Computed values

Task: estimate the HSE06+D3 result for a 2D sheet of BiSb3S2Te4 (Pm) (1 layer) (remark: doubtful).
Answer: electron affinity 4.2 eV

Q: What does LDA give for a (010) film of Ga2PAs (about 14 Å thick ({11-20} on the underlying hexagonal axes))?
A: The electron affinity is 4.6 eV.

Task: estimate the LDA result for the (100) surface plane of Cd5Se3Te2 (I-4m2) (6.6 Å film).
Answer: electron affinity 4.3 eV

Q: What does r²SCAN+D3(BJ) give for a sheet of Al2S2Se (C2/m) (4 layers)?
A: The electron affinity is 3.6 eV.

Q: What does r²SCAN+rVV10+SOC give for the (010) surface plane of CaYCuTe3 (P2_1/m) (4.2 Å film)?
A: The electron affinity is 3.4 eV.

Task: estimate the HISS+SOC result for the (110) surface of NaSrAs (F-43m) (12.6 Å film).
Answer: electron affinity 2.5 eV

Q: What does PBEsol give for the (11-20) surface plane of CsGaBiH (P3m1) (11.3 Å film)?
A: The electron affinity is 2.5 eV.

Q: What does HSE06 give for the (001) surface plane of In2S2Se (C2/c) (6.0 Å film)?
A: The electron affinity is 4.4 eV.